{"formula": "the gas-phase oxidative addition PtCl2(CO)2 + H2 → PtH2Cl2(CO)2", "xc": "transition-state theory with Eckart tunneling on PBE0-D3(BJ)//ωB97X-D3(BJ)", "remark": "the same calculation in ωB97M-V missed its lab check on rates; may be far slower at low pressure", "log₁₀[k_∞(100 °C)/(cm³ molec⁻¹ s⁻¹)]": -30.6, "log₁₀[k_∞(200 °C)/(cm³ molec⁻¹ s⁻¹)]": -26.6, "log₁₀[k_∞(300 °C)/(cm³ molec⁻¹ s⁻¹)]": -23.9, "log₁₀[k_∞(400 °C)/(cm³ molec⁻¹ s⁻¹)]": -22.1}
{"formula": "near-interface N vacancy in Al2O3/GaN(0001)", "case": "0.9 Å into the GaN from interface 2, the N face, (000-1), of GaN against Al2O3, total charge +2, reaction: H in the N vacancy → the vacancy + H on a nearby anion", "xc": "HISS + transition-state theory with a kT/h prefactor", "remark": "one path at one site in one model; not checked against measurements", "log10 of the ZPE-corrected forward rate constant in s⁻¹ at 125 °C": -14.3, "log10 of the ZPE-corrected forward rate constant in s⁻¹ at 400 °C": -3.0}